Calculated properties

| formula | case | method | remark | C_Q(¹⁷O) [MHz] |
|---|---|---|---|---|
| amorphous InGaZnO4 (cooled at 270 K/ps) | O atom (bonded to 4 In at 2.07 to 2.28 Å), defect-free, quenched sample 7 | r2SCAN with semicore states | such values missed their lab check; a learned potential made the glass | 2.71 |